{"formula": "α-GaN", "case": "substitutional chromium on the gallium site (Cr_{Ga}), total magnetic moment 3 μB for q = 0 and 4 μB for q = -1", "xc": "DD-r²SCAN", "remark": "such values missed their lab check", "PL band width W(0 K) for hole capture by the -1 state [eV]": 0.50}
{"formula": "monoclinic HfO2", "sg": "P21/c", "case": "Se on O's site, on the O site with 3 Hf neighbours at a mean 2.08 Å, net spin 0 μB at charge +2 and 1 μB at charge +1", "xc": "HISS", "remark": "it has rearranged away from the named sites; one charge is never the lowest (negative U); such values missed their lab check", "luminescence band width at 0 K for capture of an electron by the defect with charge +2 [eV]": 0.61}
{"formula": "beta-Si3N4", "sg": "P63/m", "case": "Sb on N's site, on the N site with 3 Si neighbours at a mean 1.74 Å, net spin 1 μB at charge +1 and 0 μB at charge 0", "xc": "HISS", "remark": "it has rearranged away from the named sites; one charge is never the lowest (negative U); such values missed their lab check", "luminescence band width at 0 K for capture of an electron by the defect with charge +1 [eV]": 0.58, "PL band width W(0 K) for hole capture by the 0 state [eV]": 0.55}
{"formula": "4H-SiC", "sg": "P63mc", "case": "interstitial Rh, net spin 0 μB at charge +3 and 1 μB at charge +2", "xc": "HISS", "remark": "such values missed their lab check", "luminescence band width at 0 K for capture of an electron by the defect with charge +3 [eV]": 0.38}
{"formula": "α-Al2O3", "sg": "R-3c", "case": "interstitial C, net spin 0 μB at charge 0 and 1 μB at charge -1", "xc": "DD-r²SCAN", "remark": "a lower electronic state was found; such values missed their lab check", "luminescence band width at 0 K for capture of an electron by the defect with charge 0 [eV]": 0.77, "PL band width W(0 K) for hole capture by the -1 state [eV]": 0.80}
{"formula": "diamond cubic Si", "case": "complex formed by substitutional antimony and chlorine at an interstitial site (Sb_{Si}–Cl_{i}), M_tot = 1 μ_B at q = +1, M_tot = 0 μ_B at q = 0, metastable state at q = +1", "xc": "DFT (r2SCAN)", "remark": "it has rearranged away from the named sites; one charge is never the lowest (negative U); the pair isn't bound at some charges; such values missed their lab check", "luminescence band width at 0 K for capture of an electron by the defect with charge +1 [eV]": 0.08}
{"formula": "InGaZnO4", "sg": "P2/m", "case": "substitutional antimony on the gallium site (Sb_{Ga}), cation-ordered structure, total magnetic moment 1 μB for q = +1 and 0 μB for q = 0", "xc": "hybrid DFT (HSE06)", "remark": "one charge is never the lowest (negative U); such values missed their lab check", "PL band width W(0 K) for hole capture by the 0 state [eV]": 0.47}
{"formula": "α-quartz SiO2", "sg": "P3221", "case": "substitutional palladium on the silicon site (Pd_{Si}), M_tot = 1 μ_B at q = -1, M_tot = 0 μ_B at q = -2, metastable state at q = -1", "xc": "HISS", "remark": "a lower state was found; such values missed their lab check", "luminescence band width at 0 K for capture of an electron by the defect with charge -1 [eV]": 0.57, "PL band width W(0 K) for hole capture by the -2 state [eV]": 0.59}
{"formula": "zincblende Si0.5Ge0.5", "sg": "F-43m", "case": "zinc at an interstitial site (Zn_{i}), ordered-alloy cell, N↑ − N↓ equivalent to 1 μB with defect charge +1 and 0 μB with defect charge 0", "xc": "HISS", "remark": "such values missed their lab check", "luminescence band width at 0 K for capture of an electron by the defect with charge +1 [eV]": 0.05, "PL band width W(0 K) for hole capture by the 0 state [eV]": 0.05}
{"formula": "diamond-cubic Ge", "sg": "Fd-3m", "case": "Ti on Ge's site, net spin 0 μB at charge 0 and 1 μB at charge -1", "xc": "DD-r²SCAN", "remark": "such values missed their lab check", "luminescence band width at 0 K for capture of an electron by the defect with charge 0 [eV]": 0.05, "PL band width W(0 K) for hole capture by the -1 state [eV]": 0.05}
{"formula": "beta-Ga2O3", "sg": "C2/m", "case": "substitutional arsenic on the oxygen site (As_{O}), O site with 3 Ga ligands, mean bond length 1.91 Å, net spin moment 1 μB when the charge is +2 and 0 μB when it is +1, metastable geometry at charge +1", "xc": "DD-r²SCAN", "remark": "one charge is never the lowest (negative U); the host also self-traps holes; such values missed their lab check", "PL band width W(0 K) for hole capture by the +1 state [eV]": 0.51}